Ta2WOs (Fm-3m) by r2SCAN meta-GGA => density 18.76 g/cm³, energy above competing phases -38 meV/atom, cohesive energy 8.31 eV/atom, states at Fermi level 0.23 per eV per atom
MgBe2S3 (Cmc21) by r²SCAN+rVV10 => density 2.30 g/cm³, energy above competing phases 51 meV/atom, cohesive energy 4.48 eV/atom
BiGaO3 (R3c) by r2SCAN meta-GGA => density 8.95 g/cm³, energy above competing phases 51 meV/atom, cohesive energy 4.38 eV/atom
rocksalt InP (Fm-3m) by r2SCAN meta-GGA => density 5.84 g/cm³, energy above competing phases 277 meV/atom, cohesive energy 2.99 eV/atom, states at Fermi level 0.56 per eV per atom; vs measured: InP (F-43m): cohesive energy 155 kcal/mol (four-coordinate structure); InP (cubic, F-43m): density 4.79 g/cm³
Ag8Os13Te26 (C2/m) by r²SCAN+rVV10 => density 10.58 g/cm³, energy above competing phases 85 meV/atom, cohesive energy 4.35 eV/atom, states at Fermi level 0.10 per eV per atom
MgFe2As2 (P42/nmc) by r2SCAN meta-GGA => density 4.76 g/cm³, cohesive energy 3.59 eV/atom
HgSe (P-3m1) by r²SCAN+D4 => density 8.03 g/cm³, energy above competing phases 115 meV/atom, states at Fermi level 0.02 per eV per atom; vs measured: HgSe (tiemannite, F-43m): density 8.266 g/cm³
Mg2Rh2B (Immm) by r2SCAN meta-GGA => density 6.17 g/cm³, cohesive energy 4.68 eV/atom, states at Fermi level 0.21 per eV per atom
NaWN2 (P63/mmc) by rev-vdW-DF2 => density 8.83 g/cm³, energy above competing phases 29 meV/atom, states at Fermi level 0.70 per eV per atom
Ni(BrO3)2 (P3) by r²SCAN+U => density 4.16 g/cm³, energy above competing phases 88 meV/atom
Zr2C (P42/mnm) by r2SCAN meta-GGA => density 6.26 g/cm³, energy above competing phases 70 meV/atom, cohesive energy 7.00 eV/atom, states at Fermi level 0.65 per eV per atom
Sr3Pt3As2 (R-3m) by HSE06 hybrid DFT => density 9.07 g/cm³
Zn2TaN3 (Imm2) by r2SCAN meta-GGA => density 7.81 g/cm³, energy above competing phases -103 meV/atom, cohesive energy 4.90 eV/atom
Sc3Mg2AlB12 (P6/mmm) by r2SCAN meta-GGA => density 3.28 g/cm³, cohesive energy 5.71 eV/atom, states at Fermi level 0.165 per eV per atom
ThAu2 (P6/mmm) by r2SCAN meta-GGA => density 15.20 g/cm³, energy above competing phases -61 meV/atom, cohesive energy 5.01 eV/atom, states at Fermi level 0.52 per eV per atom
Mn3CoNi2 (P-3m1) by r2SCAN meta-GGA => density 7.78 g/cm³, energy above competing phases -10 meV/atom, cohesive energy 4.25 eV/atom, states at Fermi level 0.13 per eV per atom
MgSe2 (Pnnm) by r²SCAN+rVV10 => density 4.40 g/cm³, energy above competing phases 44 meV/atom, cohesive energy 3.37 eV/atom
HgCdAsBr (P2/m) by r²SCAN+rVV10 => density 6.62 g/cm³, cohesive energy 2.07 eV/atom
YNbO3 (Pca21) by r²SCAN+rVV10 => density 6.02 g/cm³, energy above competing phases -35 meV/atom, cohesive energy 7.28 eV/atom
Pb2ZrTiO6 (Amm2) by r2SCAN meta-GGA => density 7.81 g/cm³, energy above competing phases 29 meV/atom, cohesive energy 5.92 eV/atom
CuFe4AlS8 (F-43m) by r2SCAN meta-GGA => density 3.81 g/cm³, energy above competing phases 87 meV/atom, cohesive energy 4.14 eV/atom, states at Fermi level 0.33 per eV per atom
MnTiN2 (P2/c) by r2SCAN meta-GGA => density 5.42 g/cm³, energy above competing phases 71 meV/atom, cohesive energy 5.57 eV/atom, states at Fermi level 0.06 per eV per atom
CoS2 (Pa-3) by r2SCAN meta-GGA => density 4.84 g/cm³, energy above competing phases -29 meV/atom, cohesive energy 4.01 eV/atom, states at Fermi level 0.32 per eV per atom; vs measured: density 4.82 g/cm³ (cattierite, 298 K, X-ray cell volume)
Sn3TaSe2 (P63/mmc) by rev-vdW-DF2 => density 7.64 g/cm³, energy above competing phases 29 meV/atom, states at Fermi level 0.52 per eV per atom